First-principles data

When a C atom (bonded to H and 2 C, and to 2 W of the surface; C-C 1.45 to 1.47 Å, C-surface W 2.37 to 2.52 Å) of intact adsorbed benzotriazole on bare W(110) (coverage 0.88 per nm²) is calculated with RPBE ΔSCF on r2SCAN+rVV10 geometries (remark: its lab check passed, but had no case like this), the binding energy of the C 1s photoemission line (zero at the Fermi level, calibrated using one measured line) is 284.93 eV.
We ran PBEsol on HSE06 geometries on a Cr_Hf center in ordered Hf0.5Zr0.5O2 (#7) (polar orthorhombic phase, Hf and Zr in alternate (001) planes, charge -2, spin 2, about C1 symmetry, nucleus: O with 2 Zr at 2.06 to 2.18 Å and 1 Hf at 2.11 Å, 2.5 Å from the atom with the most spin) (remark: the sign means little, as η is near 1) and found that its ¹⁷O NQCC is 1.24 MHz.
We ran LAK on r2SCAN geometries on an O atom (bonded to 3 In and 1 Zn; 2.99 Å from the defect) at an O vacancy holding one H (charge +1; as H on metal; the missing O was bonded to 2 In and 1 Ga; nearest metals Ga at 1.8 Å, In at 2.1 Å, In at 2.6 Å, In at 3.2 Å and In at 3.7 Å) in amorphous In-Ga-Zn oxide (In:Ga:Zn = 3:1:1) (remark: such values missed their lab check; a learned potential made the glass) and found that its ¹⁷O C_Q is 2.09 MHz.
When the aqueous cleavage of the B-N bond of B(NH2)(OH)-NHB(NH2)2 (a cluster model of boron nitride) by water (helped by H3PO4) (3 further explicit waters, etchant at 1 mol/L, associative path) is calculated with r2SCAN-D4/SMD//B3LYP-D4 (remark: this method missed its lab check), the relative Gibbs energy of the pre-reactive complex (25 °C, separated reactants as zero) is 1.0 kJ/mol, the ΔG for forming the first intermediate, an adduct, from the separate reactants at 25 °C is -13.3 kJ/mol, the Gibbs free energy change from the separated reactants to the second intermediate, an adduct, at 25 °C is -23.4 kJ/mol, the free energy of the H-transfer transition state TS3 relative to the isolated reactants at 25 °C is -14.0 kJ/mol, the Gibbs free energy of the third intermediate (adduct) relative to the separated reactants at 25 °C is -38.9 kJ/mol and the TS4 Gibbs energy ΔG referenced to the separate reactants at 25 °C (B–N bond rupture) is -11.8 kJ/mol.
When the third intermediate in the aqueous cleavage of the Si-O bond of Si(OH)3-OC2H5 (a cluster model of deposited SiO2) by water (3 further explicit waters, in pure water, associative path; at this point: adduct) is calculated with B3LYP-D4/C-PCM, the internuclear distance of the scissile Si–O bond to the leaving group is 2.016 Å.
When an Al_Y center in cubic yttrium oxide (charge +2, spin 1, on the Y site with 6 O at a mean 2.28 Å, about C2 symmetry, nucleus: O with 1 Al at 1.85 Å and 3 Y at 2.43 to 2.66 Å, 2.81 Å from the atom with the most spin, mean of 2 alike) is calculated with hybrid DFT (HSE06), the smallest-magnitude principal value of the ¹⁷O hyperfine tensor is 3.04 MHz, the ¹⁷O principal hyperfine coupling constant (middle by magnitude) is -4.87 MHz, the ¹⁷O A-tensor eigenvalue of largest magnitude is -14.9 MHz and the A_iso^core(¹⁷O) is 7.12 MHz.
When solid Ti(C11H21Si2)2(NH2) (C11H21Si2 has SMILES C[Si](C)(C)c1cc[c-]([Si](C)(C)C)c1) (molecular crystal, space group P21/c, 4 formula units per primitive cell) is calculated with rev-vdW-DF2, the mean distance between bonded titanium and nitrogen atoms is 1.949 Å, the mean distance between bonded titanium and carbon atoms is 2.381 Å, the intermolecular d_min(C···H) is 2.62 Å, the closest intermolecular H···H contact is 2.16 Å and the closest intermolecular C···C contact is 3.42 Å.
When the (V_C–S_C) defect complex in 4H-silicon carbide (C_h–C_k site pair, M(q = +2) = 0 μ_B, M(q = +1) = 1 μ_B) is calculated with hybrid DFT (HSE06), the (+2/+1) level relative to the valence band maximum is 1.51 eV and the (+2/+1) level's depth below the conduction band minimum is 1.63 eV.
When an intact Si–N bond near the interface between Si4O5N2 and Si(001) (0.9 Å into the Si from interface 1, total charge 0, reaction: Si-N + H2 → Si-H + H-N) is calculated with r2SCAN + harmonic transition-state theory (remark: one path at one site in one model; only H's modes are counted; no tunnelling; not checked against measurements), the ratio of forward rate constants for H and D, kf(H)/kf(D), at 125 °C is 2.4, the ratio of forward rate constants for H and D, kf(H)/kf(D), at 400 °C is 2.0, the kr,H/kr,D at 125 °C is 3.1 and the kr,H/kr,D at 400 °C is 2.1.
We ran DD-r2SCAN on the (Cl_O–C_O) defect complex in monoclinic zirconia (ground-state structure at each charge state q) (remark: its two charges lie on unlike sites or axes; not checked against measurements) and found that its (+3/-1) level relative to the valence band maximum is 3.26 eV, its pressure derivative of the (+3/-1) level position above the valence-band maximum is 29 meV/GPa and its pressure coefficient of EC − ε(+3/-1) is -27 meV/GPa.
When a Ga atom (bonded to 4 O; 3.87 Å from the defect) at an O vacancy holding one H (charge +1; as H on metal; the missing O was bonded to 3 Ga; nearest metals Ga at 1.7 Å, Ga at 1.9 Å, Ga at 2.2 Å, In at 3.2 Å and Ga at 3.7 Å) in amorphous In-Ga oxide (In:Ga = 1:2) is calculated with DFT (r2SCAN) (remark: not checked against measurements; a learned potential made the glass; includes a lasting rearrangement of the glass; without the cell's charged background, about 0.2 eV higher per unit of positive charge; with the core hole its sign may differ), the Ga 1s BE shift (initial state only) vs. mean Ga BE of the defect-free film is 0.39 eV and the initial-state Ga 1s core-level binding energy shift relative to the same atom in the defect-free structure is 0.53 eV.
We ran hybrid DFT (HSE06) on Rh on Al's site in alpha-Al2O3 (R-3c) (charge +2, spin 1, about C1 symmetry, nucleus: O with 3 Al at 1.91 to 2.08 Å and 1 Rh at 1.94 Å, 1.94 Å from the atom with the most spin) and found that its isotropic hyperfine interaction with the oxygen-17 nucleus is -2.35 MHz, its electron–nuclear dipolar coupling constant T for ¹⁷O (A∥ = A_iso + 2T) is -4.21 MHz, its ¹⁷O NQCC is -4.52 MHz, its EFG asymmetry parameter η is 0.62, its net spin within the atom's Voronoi cell is 0.073 electrons and its Ns↑ − Ns↓ in the atom's PAW sphere is 0.001 electrons.